First-principles data

compound & space group & theory & heat of formation [eV atom⁻¹] \\
\hline
AsSBr & P2$_{1}$/c & r²SCAN+rVV10 & -0.33 \\